First-principles data

At the PBEsol+D3(BJ) level, SiSe2 in Ibam (+0.75% uniaxial strain along [100]) shows a calculated smallest direct gap of 2.159 eV.
At the PBEsol level, As₄Ta₃W in Pm shows a volume of 17 Å³ per atom.
According to MACE-MPA-0+D3(BJ) (machine-learned potential), Mg2SO4 in P2/c (remark: without LO-TO splitting) has a highest zone-center phonon frequency of 1091 cm⁻¹.
According to MACE-MPA-0 (machine-learned potential), Ag₃Co₆Ru in P3m1 has a formation energy of 0.3 eV per atom.
According to vdW-DF-C09, Ag₂IrNi in I4/mmm has a density of states within about 0.2 eV of the Fermi level of 1.565 states/eV per atom, a mean Fermi velocity of 2.121 10⁵ m/s, a spin polarisation near the Fermi level of -57.40 % and a largest spin moment on one atom of 0.558 μB.
According to r2SCAN, Sr2NiWO6 in I4/m (+1% uniaxial strain along [001]) (remark: doubtful) has a hole mass (harmonic mean over directions) of 0.764 m_e.
At the MACE-MPA-0 (machine-learned potential) level, CaIn₂S₄ in I422 (remark: without LO-TO splitting) shows a highest zone-center phonon frequency of 349 cm⁻¹.
At the HSE06 level, HgSnBi2 in Fm-3m (remark: doubtful: it includes the strain energy of another functional's geometry) shows a formation energy of 0.1 eV per atom.
At the r2SCAN level, CNb₅Sn₃ in P6₃/mcm shows a volume of 18 Å³ per atom.
According to rSCAN, YScO4 in Cm (-1% biaxial strain in the (001) plane) has a mean electron effective mass of 1.54 electron masses.
At the r2SCAN level, ordered Si₀.₅Sn₀.₅ in P3m1 shows a calculated band gap of 0.4 eV.
According to PBEsol, Ba₂Mg₅Si₃ in P4mm has a formation energy of -0.3 eV per atom.
According to PET-OMat-S (machine-learned potential), Ge2Ga2S5 in P-3m1 (remark: doubtful: it includes the strain energy of another functional's geometry) has a formation energy of -0.4 eV per atom.
At the HSE06 level, Ti2FeCu9 in P4/mmm (remark: doubtful: it relaxed to a cell whose proportions differ from the given one's by over 8%) shows a density of states within about 0.4 eV of the Fermi level of 0.420 states/eV per atom, a spin polarisation near the Fermi level of -2.52 % and a largest spin moment on one atom of 3.543 μB.
At the BEEF-vdW level, GeHg₂Na₂Sn in P6̄m2 shows a reflectance at 589 nm of 68.99 %, a refractive index at 589 nm of 2.799, an extinction coefficient at 589 nm of 4.655, a refractive index at 193 nm of 0.565 and an extinction coefficient at 193 nm of 1.469.
According to vdW-DF-C09, F₈SrY₂ in P4/mmm has an elastic constant C33 of 103.7 GPa, an elastic constant C44 of 28.24 GPa, a Poisson's ratio (Hill average) of 0.275, a longitudinal speed of sound in a polycrystal of 5.405 km/s, a transverse speed of sound in a polycrystal of 3.012 km/s and an elastic Debye temperature of 403.3 K.